First-principles data

InGaZnO4 in a low-density amorphous state at 5.53 g/cm³, Ga atom (bonded to 4 O; 2.51 Å from the defect) at an O vacancy holding two H (charge +2; as one H on metal and a hydroxyl; the missing O was bonded to 2 In and 1 Zn; nearest metals In at 2.1 Å, In at 2.1 Å, Zn at 2.6 Å, Zn at 3.6 Å and Zn at 3.6 Å); r²SCAN (remark: such values missed their lab check; a learned potential made the glass); ⁷¹Ga quadrupolar coupling constant C_Q -18.1 MHz; quadrupole asymmetry parameter η 0.23
the asymmetric 55.9° tilt grain boundary about [110], (-1 1 11)/(-7 7 5) in fcc Cu; LAK + Landauer transport (remark: the same calculation in r2SCAN missed its lab check; a lower structure may exist; a form of nearly equal energy has another resistance; may not be converged); area-specific resistance 0.138 fΩ m²; mean probability of electron backscattering at the interface 13.4 %; Landauer conductance per unit cross-sectional area 0.9660 ×10¹⁵ S/m²
amorphous Ga2O3, O atom (bonded to 3 Ga at 1.83 to 1.99 Å) (the higher in coupling of 2 such), defect-free, quenched sample 4; LAK on r2SCAN geometries (remark: such values missed their lab check; a learned potential made the glass); oxygen-17 quadrupolar coupling C_Q 6.30 MHz
gaseous SbH2I⁻, doublet, anion of: dihydridoiodoantimony; ωB97X-D3(BJ); zero-point energy EZP 0.337 eV